DFT results

Task: estimate the rev-vdW-DF2 result for NaHSe (space group #38).
Answer: mean electron mass 0.27 electron masses

Q: What does r²SCAN give for ordered HgS₀.₇₅Se₀.₂₅ (space group #139) (in the unit cell of Cd₄S₃Se) (remark: without LO-TO splitting)?
A: The top optical phonon is 248 cm⁻¹.

Task: estimate the PBEsol+SOC result for Ga₂FeAsS₃ (space group #8) (remark: not the ground state).
Answer: net moment 0.6 μB per atom

Task: estimate the HSE12s result for Ca2ZrSnN4 (space group P2/m).
Answer: bulk modulus 173 GPa

Task: estimate the SevenNet-0 (machine-learned potential) result for Be₂Zn₃SSe₄ (space group #160).
Answer: volume 21 Å³ per atom

Q: What does r²SCAN+rVV10 give for Zn₅S₂Se₂Te (space group #160)?
A: The volume is 22 Å³ per atom.

Q: What does SevenNet-0 (machine-learned potential) give for Sn₂ClF₅ (space group #107) (remark: without LO-TO splitting)?
A: The top optical phonon is 531 cm⁻¹.

Q: What does optB88-vdW give for Ba2Fe2OSe2F2 (space group I4/mmm)?
A: The net moment is 0.9 μB per atom.